Calculated properties

Ti<sub>2</sub>Mo<sub>2</sub>N<sub>3</sub> (I4/mmm, no. 139), (100) facet, slab thickness = 4.2 Å by PBEsol => workfunction 3.23 eV
CoPt2Cu, (110) film, about 8 Å thick, with Ir for the outermost Co by HSE06 => workfunction 5.20 eV
Ti<sub>3</sub>S (Cmcm, no. 63), Cl<sub>S</sub>, substituted fraction x = 1/6 by r²SCAN => electronic density of states near the Fermi level (within about 0.4 eV) 0.750 states/eV per atom
ScTiSnN (P63mc), neutral Ti-on-Sn antisite, 32-atom cell, from the pure elements by PET-OMat-S (machine-learned potential) => formation energy 1.14 eV
BaSb<sub>2</sub>P (C2/m, no. 12) by HSE06 => computed width of the largest electronic gap close to E<sub>F</sub> 0.327 eV, computed occupied-unoccupied gap 0.327 eV
UFe2B6 (Immm), C substituting for B (3-fold site), 1 in 18 by PET-OMat-S (machine-learned potential) => substitution energy 1.52 eV
Pb<sub>3</sub>Cd<sub>3</sub>S<sub>5</sub>Se (P1, no. 1) by LDA => computed width of the largest electronic gap close to E<sub>F</sub> 0.688 eV, computed occupied-unoccupied gap 0.688 eV
Ca<sub>2</sub>PtPd<sub>3</sub>Al<sub>4</sub> (P-4m2, no. 115), neutral C<sub>i</sub>, 30 atoms per supercell by r²SCAN => maximum host-atom displacement 0.481 Å